We ran LAK on r2SCAN geometries on an O atom (bonded to 2 Ga and 1 Zn; 2.52 Å from the defect) at interstitial H (charge -1; as H on metal; nearest metals Ga at 1.8 Å, Zn at 1.8 Å, Zn at 2.0 Å, Ga at 2.7 Å and In at 3.5 Å) in InGaZnO4 (amorphous, quench rate = 270 K/ps) (remark: such values missed their lab check; a learned potential made the glass; usually not the lowest form at this charge) and found that its ¹⁷O NMR quadrupolar coupling parameter C_Q is 3.95 MHz.